Nb2MoO6 (P42nm) was studied in r2SCAN, where its highest magnetic moment on any atom equals 1.09 Bohr magnetons, its net magnetization equals 0.00 T and its energy gain of the FM state over the most stable alternative spin configuration equals -53 meV per magnetic atom. Within r2SCAN, SrCaNd2Co4 (Pmm2) (remark: 4f moments left out; the magnetic order is undecided) is found to have a highest magnetic moment on any atom of 1.88 Bohr magnetons, a net magnetization of 0.39 T, an abs(P(E_F)) of 17 % and an energy gain of the FM state over the most stable alternative spin configuration of 0.0 meV per magnetic atom. SmBiMoO5 (P-1) was studied in r2SCAN+rVV10 (remark: 4f moments left out), where its highest magnetic moment on any atom equals 1.02 Bohr magnetons, its net magnetization equals 0.00 T and its energy gain of the FM state over the most stable alternative spin configuration equals -1 meV per magnetic atom. Ag2OF (Pmma) was studied in r2SCAN, where its highest magnetic moment on any atom equals 0.26 Bohr magnetons, its net magnetization equals 0.00 T, its abs(P(E_F)) equals 0.00 % and its energy gain of the FM state over the most stable alternative spin configuration equals -12 meV per magnetic atom.